We ran optPBE-vdW on neutral antisite In on the Ti sublattice (site 2 of 3) in Ti₅AuIn₄ (P4/mmm) (supercell size: 40 atoms) and found that its density of states within about 0.4 eV of the Fermi energy is 0.907 states/eV per atom. When a substitutional Ag impurity at the Rh site in YRhPt (C2/m) (substitution level 1/12) is calculated with DFT (LDA), the density of states within about 0.4 eV of the Fermi energy is 0.760 states/eV per atom. When A15 Cr₃Rh is calculated with optB88-vdW, the density of states within about 0.4 eV of the Fermi energy is 1.482 states/eV per atom. We ran hybrid DFT (HSE06) on the neutral P vacancy (site 1 of 2) in Y₈P₃S₄ (C2/m) (supercell size: 30 atoms) and found that its density of states within about 0.4 eV of the Fermi energy is 0.352 states/eV per atom. We ran DFT (PBEsol) on neutral interstitial Te in Y₈ZnTe₄Se₃ (R3̄m) (supercell size: 32 atoms) and found that its density of states within about 0.4 eV of the Fermi energy is 0.470 states/eV per atom. We ran rev-vdW-DF2 on a neutral Ga-on-Nb antisite in NbZn2Ga (P4/mmm) (32-atom cell) and found that its density of states within about 0.4 eV of the Fermi energy is 0.245 states/eV per atom. When a neutral Zn vacancy in BaAg10Zn2 (P-1) (26-atom cell) is calculated with optB86b-vdW, the density of states within about 0.4 eV of the Fermi energy is 0.331 states/eV per atom. When YbP (Fm3̄m) is calculated with DFT (PBEsol), the density of states within about 0.4 eV of the Fermi energy is 4.873 states/eV per atom. When a substitutional Ti impurity at the Pd site (site 2 of 2) in TiAl3-type Pd₃In (I4/mmm) (substitution level 1/24) is calculated with hybrid DFT (HSE06), the density of states within about 0.4 eV of the Fermi energy is 0.312 states/eV per atom. When ZrRhCuSi₂ (I4̄m2) is calculated with hybrid DFT (HSE06), the density of states within about 0.4 eV of the Fermi energy is 0.356 states/eV per atom. When a substitutional O impurity at the N site in Ca₃ZnN (Pm3̄m) (substitution level 1/8) is calculated with DFT (r2SCAN) (remark: doubtful), the density of states within about 0.4 eV of the Fermi energy is 0.600 states/eV per atom. We ran r2SCAN+rVV10 on the neutral Cu vacancy (next to 4 Ag, 4 Co and 4 Cu) in CoAgCu₃ (I4mm) (supercell size: 25 atoms) (remark: doubtful: the cells may be in different spin or electronic states, so their differences needn't come from the stated change) and found that its density of states within about 0.4 eV of the Fermi energy is 0.421 states/eV per atom and its degree of spin polarisation around EF is -35.57 %.